DFT results

[DFT-HSE06] MnO3Sc (P21/c), substitutional nitrogen on the oxygen site (NO) (site 1 of 3), on 1 of 24 sublattice sites (remark: not the ground state): calculated max. energy gap near EF = 2.018 eV, calculated electronic gap between occupied and empty levels = 2.018 eV, total spin moment per cell = 31 μ_B, largest local magnetic moment (spin contribution) = 3.503 μ_B
[mBEEF] MoNb8V2, (100) thin film, film thickness ~8 Å, plane indexed on the ordered lattice, W replacing the outermost V atoms: work function φ = 4.1 eV
[DFT-HSE06] AgAsCaO4 (Cmcm), substitutional molybdenum on the arsenic site (MoAs), on 1 of 4 sublattice sites: calculated max. energy gap near EF = 2.078 eV, calculated electronic gap between occupied and empty levels = 0.568 eV, total spin moment per cell = 1 μ_B, largest local magnetic moment (spin contribution) = 0.712 μ_B
[r²SCAN+SOC] Al2LaPdPt(100) surface (P4/nmm), film thickness 6.5 Å: D(E) averaged from about 0.2 eV below to about 0.2 eV above EF = 0.610 states/eV per atom